Calculated properties

r²SCAN run on 71SnO2-29MgO glass (mol%) (remark: a learned potential made the glass) finished: static dielectric constant = 13.327